## CsScCl4 in P4_2/nmc, tetragonal, biaxially strained by +2% in the (001) plane
rev-vdW-DF2 results
remark: doubtful
electron effective mass: 4.33 electron masses

## β-SiBr4, +1.5% strain applied along the [001] axis
DFT (LDA) results
electron effective mass: 0.67 electron masses

## ScAl2InO6 in R3
rSCAN results
electron effective mass: 0.44 electron masses

## Cd6ZnS7 in Cm, monoclinic, +1.12% [100]/[010] shear strain
DFT-PBEsol results
electron effective mass: 0.12 electron masses

## HfZr3Se8 in P1
DFT-PBEsol results
remark: doubtful: the gap is so narrow that the bands may be inverted
electron effective mass: 0.62 electron masses

## BaPbF4 in P4/nmm
rev-vdW-DF2 results
electron effective mass: 0.61 electron masses

## cubic BaSnO3 in Pm-3m, -1.5% uniaxial strain along [001], other dimensions held
revPBE results
electron effective mass: 0.14 electron masses
lab value: BaSnO3 (Pm-3m): electron mass 0.4 m_e (film, 298 K, from thermopower versus carrier density, La-doped, thermopower modulation)

## Cs4H4Se3SO16 in P1, triclinic, +2.25% [100]/[010] shear strain
DFT-PBEsol results
electron effective mass: 0.75 electron masses

## wurtzite SiGe in P6_3mc, hexagonal, biaxially strained by +1.5% in the (0001) plane
revPBE results
remark: doubtful: the gap is so narrow that the bands may be inverted
electron effective mass: 0.13 electron masses

## AgP2 in P21/c, +2% biaxial strain in the (001) plane
DFT-PBEsol results
remark: doubtful
electron effective mass: 0.35 electron masses

## Cu2InScO4 in C2/m, on the lattice of Cu2InAlO4
DFT-PBEsol results
electron effective mass: 0.52 electron masses

## spinel CdAl2O4 in Fd-3m
DFT (LDA) results
electron effective mass: 0.29 electron masses

## Pb2SbNbO6 in Amm2, orthorhombic, +2.4% biaxial strain parallel to (001), zero out-of-plane strain
DFT-PBE results
electron effective mass: 0.55 electron masses

## Si2N2O in Cmc21, -0.5% biaxial strain in the (001) plane
DFT-PBE results
electron effective mass: 0.45 electron masses

## ZrSi3O8 in C2, monoclinic
LAK results
electron effective mass: 0.63 electron masses

## Sc2InN3 in P-3m1, trigonal, in the Sc2GaN3 lattice
DFT-PBEsol results
electron effective mass: 0.50 electron masses